Computed values

DFT-LDA run on wurtzite-type ZnO containing 2.08 at.% substitutional selenium on an anion basis, unstrained Zn48O47Se supercell (remark: the same calculation in r2SCAN+rVV10 missed its lab check) finished: high-frequency dielectric constant perpendicular to the c axis = 5.21, extraordinary component of the high-frequency dielectric tensor, E ∥ c = 5.27
GGA-PBEsol run on wurtzite GaN co-doped with Sr (12.5% of cation sites) and Zr (12.5% of cation sites), relaxed lattice parameters and positions (zero stress), one Ga36Sr6Zr6N48 SQS, no configurational averaging (remark: the same calculation in r2SCAN+rVV10 missed its lab check) finished: high-frequency dielectric constant perpendicular to the c axis = 6.65, extraordinary component of the high-frequency dielectric tensor, E ∥ c = 6.80
r2SCAN+rVV10 run on La-doped wurtzite AlN with La on 33.3% of cation sites, (0001) growth plane, -2% biaxial strain, disorder represented by a single quasi-random Al32La16N48 supercell (remark: this method missed its lab check) finished: high-frequency dielectric constant perpendicular to the c axis = 6.05, extraordinary component of the high-frequency dielectric tensor, E ∥ c = 6.09
HSE run on wurtzite AlN co-doped with Ca (4.17% of cation sites) and Zr (4.17% of cation sites), relaxed lattice parameters and positions (zero stress), one Al44Ca2Zr2N48 SQS, no configurational averaging (remark: the same calculation in r2SCAN+rVV10 missed its lab check) finished: high-frequency dielectric constant perpendicular to the c axis = 4.32, extraordinary component of the high-frequency dielectric tensor, E ∥ c = 4.52
r2SCAN+rVV10 run on B-doped wurtzite AlN with B on 4.17% of cation sites, (0001) growth plane, -1% biaxial strain, disorder represented by a single quasi-random Al46B2N48 supercell (remark: this method missed its lab check) finished: high-frequency dielectric constant perpendicular to the c axis = 4.20, extraordinary component of the high-frequency dielectric tensor, E ∥ c = 4.42
GGA-PBEsol run on Sc-doped wurtzite AlN with Sc on 8.33% of cation sites, relaxed lattice parameters and positions (zero stress), one Al44Sc4N48 SQS, no configurational averaging (remark: the same calculation in r2SCAN+rVV10 missed its lab check) finished: high-frequency dielectric constant perpendicular to the c axis = 4.76, extraordinary component of the high-frequency dielectric tensor, E ∥ c = 5.01
r²SCAN run on La-doped wurtzite Al0.83Sc0.17N with La on 12.5% of cation sites, relaxed lattice parameters and positions (zero stress), one Al34Sc8La6N48 SQS, no configurational averaging (remark: the same calculation in r2SCAN+rVV10 missed its lab check) finished: high-frequency dielectric constant perpendicular to the c axis = 5.28, extraordinary component of the high-frequency dielectric tensor, E ∥ c = 5.44
GGA-PBEsol run on wurtzite GaN co-doped with Li (12.5% of cation sites) and Ti (25% of cation sites), relaxed lattice parameters and positions (zero stress), one Ga30Ti12Li6N48 SQS, no configurational averaging (remark: the same calculation in r2SCAN+rVV10 missed its lab check) finished: high-frequency dielectric constant perpendicular to the c axis = 6.65, extraordinary component of the high-frequency dielectric tensor, E ∥ c = 7.10
r2SCAN+rVV10 run on wurtzite ZnO with Be on 41.7% of the cation sites, stress-free, one quasi-random Zn28Be20O48 cell (remark: this method missed its lab check) finished: high-frequency dielectric constant perpendicular to the c axis = 3.64, extraordinary component of the high-frequency dielectric tensor, E ∥ c = 3.73
DFT-LDA run on wurtzite AlN with Mg on 6.25% of the cation sites and compensating vacancies on 2.08% of the N sites, stress-free, one quasi-random Al45Mg3N47 cell (remark: the same calculation in r2SCAN+rVV10 missed its lab check) finished: high-frequency dielectric constant perpendicular to the c axis = 4.56, extraordinary component of the high-frequency dielectric tensor, E ∥ c = 4.84
r2SCAN+rVV10 run on wurtzite AlN with Ge on 6.25% of the cation sites and compensating vacancies on 2.08% of the cation sites, stress-free, one quasi-random Al44Ge3N48 cell (remark: this method missed its lab check) finished: high-frequency dielectric constant perpendicular to the c axis = 4.27, extraordinary component of the high-frequency dielectric tensor, E ∥ c = 4.46
r²SCAN run on wurtzite AlN co-doped with Zn (8.33% of cation sites) and Zr (8.33% of cation sites), (0001) growth plane, -2% biaxial strain, disorder represented by a single quasi-random Al40Zn4Zr4N48 supercell (remark: the same calculation in r2SCAN+rVV10 missed its lab check) finished: high-frequency dielectric constant perpendicular to the c axis = 4.66, extraordinary component of the high-frequency dielectric tensor, E ∥ c = 4.97
DFT-LDA run on In-doped wurtzite Ga0.75Sc0.25N with In on 4.17% of cation sites, relaxed lattice parameters and positions (zero stress), one Ga34Sc12In2N48 SQS, no configurational averaging (remark: the same calculation in r2SCAN+rVV10 missed its lab check) finished: high-frequency dielectric constant perpendicular to the c axis = 6.11, extraordinary component of the high-frequency dielectric tensor, E ∥ c = 6.29
DFT-LDA run on Sc-doped wurtzite AlN with Sc on 29.2% of cation sites, relaxed lattice parameters and positions (zero stress), one Al34Sc14N48 SQS, no configurational averaging (remark: the same calculation in r2SCAN+rVV10 missed its lab check) finished: high-frequency dielectric constant perpendicular to the c axis = 5.25, extraordinary component of the high-frequency dielectric tensor, E ∥ c = 5.53
GGA-PBEsol run on wurtzite AlN co-doped with Mg (16.7% of cation sites) and Si (16.7% of cation sites), (0001) growth plane, -2% biaxial strain, disorder represented by a single quasi-random Al32Mg8Si8N48 supercell (remark: the same calculation in r2SCAN+rVV10 missed its lab check) finished: high-frequency dielectric constant perpendicular to the c axis = 4.55, extraordinary component of the high-frequency dielectric tensor, E ∥ c = 4.83
DFT-LDA run on wurtzite AlN with Zn on 4.17% of the cation sites and Si on 4.17% of the cation sites, stress-free, one quasi-random Al44Zn2Si2N48 cell (remark: the same calculation in r2SCAN+rVV10 missed its lab check) finished: high-frequency dielectric constant perpendicular to the c axis = 4.52, extraordinary component of the high-frequency dielectric tensor, E ∥ c = 4.74